Simulation summary

## non-crystalline Si3N4 with 4.3 surface NH2 and 4.3 surface NH per square nanometer, RuO4 adsorbed on a full inhibitor layer of octylphosphonic acid (bound by OctPO3H2 + NH2* → PC8H18O3* + NH3; 4.3 per nm²), 1.16 nm² surface unit cell
transition-state theory on HSE06-D3(BJ)//r²SCAN+rVV10 results
remark: not checked against measurements; one patch of a glass that a learned potential made; the slab has a lower form; with estimated vibrations
Ea(molecular desorption, 250 °C) in the Arrhenius rate law: 0.28 eV
log10 k_des (k_des in s⁻¹) for desorption of the intact molecule at 150 °C: 12.0
log10 k_des (k_des in s⁻¹) for desorption of the intact molecule at 250 °C: 12.7